HSE predicts that EuTi2Ir2 (space group I4/mmm) has a lowest optical phonon at the zone centre (negative if imaginary) of 92.50 cm⁻¹. HSE12s predicts that WRuCu2 (space group I-4m2) has a lowest optical phonon at the zone centre (negative if imaginary) of 141.5 cm⁻¹. GGA-PBEsol gives In2Al3GaAs4Sb2 (space group Cm) a volume of 27 Å³/atom. SevenNet-0 (machine-learned potential) predicts that CrSrGe (space group #129) (remark: not the ground state) has a lowest optical phonon at the zone centre (negative if imaginary) of 68.61 cm⁻¹. PET-MAD-S 1.6 (machine-learned potential) predicts that CsSbTe2 (space group R3m) has a volume of 40 Å³/atom. PET-OMat-S (machine-learned potential) predicts that Zn4Se2STe (space group #6) (remark: doubtful: it includes the strain energy of another functional's geometry) has an energy of mixing from Zn4Se3Te and Zn4S3Te in the Pmm2 structure of 2.849 meV/atom. GGA-PBEsol gives Al5IrTi2 (space group #21) a density of states within about 0.2 eV of the Fermi level of 0.523 states/eV per atom, a shear modulus (Hill average) of 65.97 GPa, a Young's modulus (Hill average) of 170.9 GPa, a Poisson's ratio (Hill average) of 0.295, a longitudinal speed of sound in a polycrystal of 6.238 km/s and a transverse speed of sound in a polycrystal of 3.363 km/s. HSE predicts that Ni2Sc2Ge (space group #71) (+3% biaxial strain in (010), no Poisson relaxation) (remark: without LO-TO splitting) has a top optical phonon of 250 cm-1.